Computed values

Calculations on Ca3Rh9Sn3Si2 (P-62m) with r2SCAN meta-GGA yield a permittivity at 633 nm (ε1) of 1.1 and a permittivity at 633 nm (ε2) of 19.
With r2SCAN meta-GGA, we obtain for La3Ag4Si4 (Immm) a permittivity at 633 nm (ε1) of 8.4 and a permittivity at 633 nm (ε2) of 17.
With r2SCAN meta-GGA, we obtain for AgPt2Se4 (Fd-3m) a permittivity at 633 nm (ε1) of 7.3 and a permittivity at 633 nm (ε2) of 13.
Calculations on La2Ni2AsP (P-6m2) with r2SCAN meta-GGA yield a permittivity at 633 nm (ε1) of 8.4 and a permittivity at 633 nm (ε2) of 16.